{"formula": "In4TeSeS2", "sg": "Pm, monoclinic", "case": "2D sheet, number of layers: 2", "xc": "r2SCAN+D3(BJ)", "cleavage energy [J/m²]": 0.25}
{"formula": "SnSi2", "sg": "P3m1, trigonal", "xc": "MACE-MPA-0 (machine-learned potential)", "volume [Å³ per atom]": 25.1}
{"formula": "YLuAl2O6", "sg": "R32, rhombohedral", "xc": "PBE", "remark": "doubtful", "mean electron effective mass [electron masses]": 0.63}
{"formula": "WSiC2", "sg": "R3m, rhombohedral", "case": "C_Si^{×} center, 28-atom supercell, referenced to the pure elements", "xc": "PBEsol", "formation energy [eV]": 2.80}
{"formula": "Al", "sg": "Fm-3m", "xc": "r2SCAN+rVV10", "Poisson's ratio (Hill average)": 0.310, "longitudinal speed of sound in a polycrystal [km/s]": 7.220, "transverse speed of sound in a polycrystal [km/s]": 3.786, "elastic Debye temperature [K]": 502.0, "lab value": "Poisson's ratio = 0.355 (298 K), longitudinal speed of sound = 6260 m/s (from measured elastic properties), transverse speed of sound = 3.04 km/s (298 K, rolled), Debye temperature = 428 K (referred to 0 K)"}
{"formula": "Mg2OsH6", "sg": "Fm-3m, cubic", "xc": "PBEsol", "calculated widest gap near the Fermi level [eV]": 3.233, "calculated gap between filled and empty levels [eV]": 3.233}
{"formula": "HfTiO4", "sg": "Pmma", "case": "(100) surface, 5.8 Å film", "xc": "PBE", "remark": "doubtful: it includes the strain energy of another functional's geometry", "surface energy [J/m²]": 0.85}
{"formula": "La2Bi", "sg": "I4/mmm, tetragonal", "xc": "PBE", "lattice constant a [Å]": 4.718, "lattice constant c [Å]": 18.57}